| formula | case | method | remark | result |
|---|---|---|---|---|
| gaseous InMe(NHtBu)⁻ | anion of: (tert-butylamido)(methyl)indium | ωB97M-V//ωB97X-D3(BJ) | - | ground-state multiplicity 1 |
| gaseous NiHCl | name: chlorohydridonickel | ωB97M-V//ωB97X-D3(BJ) | - | ground-state multiplicity 3 |
| gaseous GeCl(NH2)2⁺ | cation of: diamidochlorogermanium | ωB97M-V//ωB97X-D3(BJ) | - | ground-state multiplicity 1 |
| gaseous Mo(O)HCl2 | - | ωB97M-V//PBE0-D3(BJ) | - | spin multiplicity of the ground state 2 |
| gaseous RuCl(NH2)⁺ | cation of: amidochlororuthenium | ωB97M-V//ωB97X-D3(BJ) | - | ground-state multiplicity 4 |
| gaseous SnMe(NH2) | name: amido(methyl)tin | ωB97M-V//ωB97X-D3(BJ) | - | ground-state multiplicity 1 |
| gaseous Ru(PF3)3 | - | ωB97M-V//PBE0-D3(BJ) | a ground state's spin is unsure | spin multiplicity of the ground state 1 |
| gaseous MoCl3(PMe3)2⁻ | anion of: trichlorobis(trimethylphosphine)molybdenum | ωB97M-V//ωB97X-D3(BJ) | - | ground-state multiplicity 3 |
| gaseous BMe(OtBu)⁻ | anion of: (tert-butoxo)(methyl)boron | ωB97M-V//ωB97X-D3(BJ) | - | ground-state multiplicity 1 |
| gaseous RuI2(CO)3⁺ | rearranged, cation of: tricarbonyldiiodoruthenium | ωB97M-V//ωB97X-D3(BJ) | - | ground-state multiplicity 2 |
| gaseous Ru(cymene)(chd) | chd: 1,3-cyclohexadiene, cymene: p-cymene | ωB97M-V//PBE0-D3(BJ) | - | spin multiplicity of the ground state 1 |
| gaseous In(iPr-fmd)2⁺ | cation of: bis(N,N'-diisopropylformamidinato)indium | ωB97M-V//ωB97X-D3(BJ) | - | ground-state multiplicity 1 |